At the derived from HSE06, and from the study of a defect (r2SCAN+rVV10, against HSE06's band edges) level, Br on S's site in Ge4SeS3 in P-1 shows an ionized Br defect formation energy at E_F = E_CBM of 1.89 eV.